1. AgCu3 in P4/mmm, (110) surface, 5.7 Å film: r²SCAN mean nearest-neighbour (NN) spacing 2.504 Å, vertical distance between the film's topmost and bottommost nuclei 4.062 Å, min. internuclear distance 2.395 Å
2. AuCuGa2O4 (11-20) surface in P-6m2, 4.5 Å film: r²SCAN mean nearest-neighbour (NN) spacing 1.869 Å, vertical distance between the film's topmost and bottommost nuclei 3.077 Å, min. internuclear distance 1.815 Å
3. Ra2Si (111) surface in Fm-3m, 9.3 Å film: r²SCAN mean nearest-neighbour (NN) spacing 3.574 Å, vertical distance between the film's topmost and bottommost nuclei 7.384 Å, min. internuclear distance 3.562 Å
4. D03 Fe3Ge (110) surface, 4.0 Å film: r²SCAN mean nearest-neighbour (NN) spacing 2.421 Å, vertical distance between the film's topmost and bottommost nuclei 2.624 Å, min. internuclear distance 2.396 Å
5. VMnRuZn in F-43m, (110) surface, 6.2 Å film: r²SCAN (remark: doubtful) mean nearest-neighbour (NN) spacing 2.499 Å, vertical distance between the film's topmost and bottommost nuclei 4.641 Å, min. internuclear distance 2.407 Å
6. Pd8AuIn2 (001) surface in C2/m, 12.1 Å film: r²SCAN mean nearest-neighbour (NN) spacing 2.729 Å, vertical distance between the film's topmost and bottommost nuclei 11.20 Å, min. internuclear distance 2.704 Å
7. Ga2TeSe in P3m1, nanosheet, 1 layer: r²SCAN+D3(BJ) mean nearest-neighbour (NN) spacing 2.497 Å, z_max − z_min of the atomic positions 4.845 Å, a-axis length 3.916 Å
8. PdNi2 (10-10) surface in P-3m1, 6.7 Å film: r²SCAN mean nearest-neighbour (NN) spacing 2.454 Å, vertical distance between the film's topmost and bottommost nuclei 6.158 Å, min. internuclear distance 2.375 Å
9. RbLiZnO2 in C2/m, (110) surface, 12.7 Å film: HSE mean nearest-neighbour (NN) spacing 2.042 Å, vertical distance between the film's topmost and bottommost nuclei 12.74 Å, min. internuclear distance 1.739 Å
10. Pd3Au8 (001) surface in C2/m, 9.9 Å film: r²SCAN mean nearest-neighbour (NN) spacing 2.793 Å, vertical distance between the film's topmost and bottommost nuclei 8.856 Å, min. internuclear distance 2.775 Å
11. YAuCuSi2 in I-4m2, (100) surface, 12.1 Å film: r²SCAN mean nearest-neighbour (NN) spacing 2.516 Å, vertical distance between the film's topmost and bottommost nuclei 10.59 Å, min. internuclear distance 2.307 Å
12. Ti5WCo4 (110) surface in P4/mmm, 8.5 Å film: r²SCAN mean nearest-neighbour (NN) spacing 2.467 Å, vertical distance between the film's topmost and bottommost nuclei 6.604 Å, min. internuclear distance 2.333 Å
13. HfTaS3Se in Pm, nanosheet, 1 layer: r²SCAN+D3(BJ) mean nearest-neighbour (NN) spacing 2.504 Å, z_max − z_min of the atomic positions 3.114 Å, a-axis length 3.515 Å, lattice parameter b 6.118 Å
14. Pt6Ni5Al (100) surface in C2/m, 19.4 Å film: GGA-PBEsol mean nearest-neighbour (NN) spacing 2.585 Å, vertical distance between the film's topmost and bottommost nuclei 17.17 Å, min. internuclear distance 2.552 Å
15. SrMnSb2 in P4/nmm, (101) surface, 4.1 Å film: GGA-PBEsol (remark: not the ground state) mean nearest-neighbour (NN) spacing 2.832 Å, vertical distance between the film's topmost and bottommost nuclei 3.450 Å, min. internuclear distance 2.571 Å
16. Au2Cu8Si, slab cut parallel to the (100) plane, about 13 Å thick (on the ordered crystal's own axes), with Ag for the outermost Au: GGA-PBEsol mean nearest-neighbour (NN) spacing 2.469 Å, z_max − z_min of the atomic positions 11.97 Å, distance from a substituted site to the nearest host atom in the film 2.575 Å